According to r2SCAN, Pt2CoFe in P4/mmm has a net magnetic moment of 1.49 μB per atom.
At the HSEsol level, Ca7Sc16TiSe32 in C2/m (remark: the magnetic order is undecided) shows a net magnetic moment of 0.04 μB per atom.
According to HSE06, Ta2CdBa3O9 in P-3m1 has a net magnetic moment of 0.00 μB per atom.
At the r2SCAN+rVV10 level, AlZr3N in Cmcm shows a net magnetic moment of 0.00 μB per atom.
According to r2SCANh, Hg2GeTe4 in I-4 has a net magnetic moment of 0.00 μB per atom.
At the HSE06 level, ordered Cd0.25Zn0.75O in I-42m shows a net magnetic moment of 0.00 μB per atom.
According to r2SCAN+U, Cu2Sr4O7 in C2/m has a net magnetic moment of 0.00 μB per atom.
At the r2SCAN level, Ni5La9O19 in P4/mmm shows a net magnetic moment of 0.00 μB per atom.
According to r2SCAN+rVV10, In7PtSe20 in P1 has a net magnetic moment of 0.00 μB per atom.
According to HSEsol, scheelite-type MoBaO4 has a net magnetic moment of 0.00 μB per atom.
According to r2SCAN, LaPdSb in P63/mmc has a net magnetic moment of 0.00 μB per atom.
At the r2SCAN+rVV10 level, Ti2HfO6 in C2/m shows a net magnetic moment of 0.00 μB per atom.
At the HSE06 level, rhombohedral Sn2K2O3 in R-3m shows a net magnetic moment of 0.00 μB per atom.
According to HSE06, Ti2Sr5N6 in P-1 has a net magnetic moment of 0.00 μB per atom.
According to r2SCAN, In5Mg7 in P4/mmm has a net magnetic moment of 0.00 μB per atom.
At the r2SCAN level, Ru2ZrMgH6 in Fm-3m shows a net magnetic moment of 0.00 μB per atom.
At the r2SCAN level, Sn2MgO3 in Pnma shows a net magnetic moment of 0.00 μB per atom.
According to PBE0, Al7Cu4SbO16 in P2/m (remark: the magnetic order is undecided) has a net magnetic moment of 0.07 μB per atom.
At the r2SCAN level, Ta2Si in Fddd shows a net magnetic moment of 0.00 μB per atom.
At the r2SCAN+rVV10 level, CuZn2AlSe4 in I-42m shows a net magnetic moment of 0.00 μB per atom.
At the r2SCAN+rVV10 level, Cd2Si2BiP3 in C2 shows a net magnetic moment of 0.00 μB per atom.
At the r2SCAN level, Ir2ThSi2 in P4/nmm shows a net magnetic moment of 0.00 μB per atom.
At the r2SCAN level, KBiGeTe3 in P3m1 shows a net magnetic moment of 0.00 μB per atom.
According to r2SCAN, Sn7Ge16TaO48 in C2 has a net magnetic moment of 0.00 μB per atom.